Calculated properties

Formula; Case; Method; Remark; Result
the reaction SiCl4* → SiCl3* + Cl* on Co/Si-terminated CoSi(100) precovered with 1.9 (Cp) per nm²; 1.56 nm² cell; harmonic transition-state theory on rev-vdW-DF2; "this method missed its lab check on clean surfaces' barriers; any barrier to entering the layer is left out; DFT didn't follow the whole path; may be too fast, as any rise to the separated fragments isn't counted"; log10 γ (reaction probability per gas-phase collision with the surface, no blocking by the layer, 300 °C) -0.7
the reaction TaF5* → TaF4* + F* on Al-terminated Al3Ta(110) precovered with 3.6 CH3CH(CH2)CH3 per nm²; 1.4 nm² cell; harmonic transition-state theory on r²SCAN+rVV10//rev-vdW-DF2; "the same calculation in rev-vdW-DF2 missed its lab check on clean surfaces' barriers; the layer rearranges into a higher form than its reference, and a lower one may exist; any barrier to entering the layer is left out; may be too fast, as any rise to the separated fragments isn't counted"; log10 γ (reaction probability per gas-phase collision with the surface, no blocking by the layer, 300 °C) 0.0
N2H4* → NH2NH* + H* on Ru(0001) with 1.3 nm⁻² of preadsorbed 1,3-cyclohexadiene; 1.59 nm² cell, chd: 1,3-cyclohexadiene; harmonic transition-state theory on rev-vdW-DF2; "this method missed its lab check on clean surfaces' barriers; the search may have missed a lower arrangement of the layer; any barrier to entering the layer is left out"; log10 γ (reaction probability per gas-phase collision with the surface, no blocking by the layer, 300 °C) 0.0
SiH3CH3(ads) → SiH2CH3(ads) + H(ads) over Cp-precovered (1.9 per nm²) Ni/Si-terminated NiSi(111); lateral cell area: 1.54 nm²; harmonic transition-state theory on r²SCAN+rVV10//rev-vdW-DF2; "the same calculation in rev-vdW-DF2 missed its lab check on clean surfaces' barriers; any barrier to entering the layer is left out"; log10 γ (reaction probability per gas-phase collision with the surface, no blocking by the layer, 300 °C) -1.4
reaction SiH3Cl* → SiH3* + Cl* on Si-terminated NiSi2(111) precovered with 5.2 CH2CHCH2 per nm²; lateral cell area: 1.15 nm²; harmonic transition-state theory on optB88-vdW//rev-vdW-DF2; "the same calculation in rev-vdW-DF2 missed its lab check on clean surfaces' barriers; the layer has a lower arrangement that the search missed; the surface itself rearranges; the layer rearranges into a higher form than its reference, and a lower one may exist; the search may have missed a lower arrangement of the layer; only an estimate, as no saddle converged"; log10 γ (reaction probability per gas-phase collision with the surface, no blocking by the layer, 300 °C) -20.8
the reaction CH3CH2I* → CH2CH2I* + H* on Ir(111) precovered with 11.6 F per nm²; 1.03 nm² cell; harmonic transition-state theory on optB88-vdW//rev-vdW-DF2; "the same calculation in rev-vdW-DF2 missed its lab check on clean surfaces' barriers; any barrier to entering the layer is left out"; log10 γ (reaction probability per gas-phase collision with the surface, no blocking by the layer, 300 °C) 0.0
the reaction Ru(tmm)(CO)3* → Ru(CH2C(CH)CH2)(CO)3* + H* on Al/Ru-terminated RuAl(110); tmm: trimethylenemethane; harmonic transition-state theory on optB88-vdW//rev-vdW-DF2; the same calculation in rev-vdW-DF2 missed its lab check on barriers; base-10 logarithm of the reactive sticking coefficient at 300 °C 0.0
reaction Rh(cod)(Cp)* → Rh(Cp)* + cod* on Rh(211) precovered with 7.9 O per nm²; 1.78 nm² cell, cod: 1,5-cyclooctadiene; harmonic transition-state theory on r²SCAN+rVV10//rev-vdW-DF2; "the same calculation in rev-vdW-DF2 missed its lab check on clean surfaces' barriers; DFT didn't follow the whole path; the slab's lower magnetic state isn't used; may be too fast, as any rise to the separated fragments isn't counted"; log10 γ (reaction probability per gas-phase collision with the surface, no blocking by the layer, 300 °C) -2.2